Computed values

## ordered Mg₀.₈Hg₀.₂O (I4/m, no. 87)
WC results
average electron effective mass: 0.28 m0

## K₃HCl₂ (P3̄m1, no. 164)
DFT (PBEsol) results
average electron effective mass: 0.47 m0

## cesium magnesium silver telluride CsMgAgTe₂ (I4̄m2, no. 119)
DFT-LDA results
average electron effective mass: 0.16 m0

## CaBi2SnO6 (R3)
WC results
average electron effective mass: 1.01 m0

## sodium calcium lanthanum bromide NaCaLaBr₆ (P3, no. 143)
HSE06 hybrid DFT results
average electron effective mass: 1.30 m0

## cesium lithium selenide CsLiSe (P6̄m2, no. 187)
DFT-LDA results
average electron effective mass: 0.28 m0

## Ba₂GaSbO₆ (Fm3̄m, no. 225)
TPSS results
average electron effective mass: 0.13 m0

## Ag₄PbSiS₆ (Cm, no. 8)
mBJ results
average electron effective mass: 0.34 m0